DFT results

[r²SCAN+rVV10] BaAgP(10-12) [P63/mmc] on a NbRuSb(110) [F-43m] substrate: work of separation = 1.92 J/m², shortest distance across = 2.57 Å, interface dipole = -1.19 eV
[r²SCAN+rVV10] La(001)/Y-terminated aluminium diboride-structured YB2(0001) interface: work of separation = 1.65 J/m², work of adhesion (at most twice the metal's surface energy) = 1.65 J/m², contact angle = 14 degrees
[r²SCAN+rVV10] P42/mnm CoF2(100) on Pnma YFeO3(001): work of separation = 2.13 J/m², shortest distance across = 1.91 Å, interface dipole = 1.69 eV
[r²SCAN+rVV10] CdGeAs2(100) [I-42d] on an YInO3(11-20) [P63cm] substrate: work of separation = 0.94 J/m², shortest distance across = 1.82 Å, interface dipole = 0.58 eV
[r²SCAN+rVV10] TaN(100) [Fm-3m] on a BaAgP(10-10) [P63/mmc] substrate (remark: this method failed a lab check: work of separation): work of separation = 0.84 J/m²
[r²SCAN+rVV10] YIr2(100) [Fd-3m] on a RbI(100) [Fm-3m] substrate (remark: this method failed a lab check: work of separation): work of separation = 0.83 J/m²
[r²SCAN+rVV10] PtCoO2(0001) [R-3m] on a GaSe(0001) [P-6m2] substrate (remark: this method failed a lab check: work of separation): work of separation = 1.90 J/m²
[r²SCAN+rVV10] TiSi2(021) [Cmcm] on a La2Zr2O7(110) [Fd-3m] substrate (remark: this method failed a lab check: work of separation): work of separation = 0.87 J/m²